First-principles data

Task: estimate the ωB97M-V/C-PCM//B3LYP-D4 result for the aqueous cleavage of the Ga-N bond of Ga(OH)2(H2O)-NH2 (a cluster model of GaN) by H3PO4 (3 further explicit waters, etchant at 1 mol/L, a path on which the metal first binds the new group) (remark: this method missed its lab check; the change with temperature is unreliable; the metal has fewer neighbors than in many solids, so may react far more easily than its film; the metal may hold too few waters; ωB97M-V's barriers on metals are below measured ones).
Answer: log10 of the pseudo-first-order Eyring rate constant per bond in s⁻¹ at 80 °C and 1 mol/L etchant 4.0 and log10 of the pseudo-first-order Eyring rate constant per bond in s⁻¹ at 160 °C and 1 mol/L etchant 5.7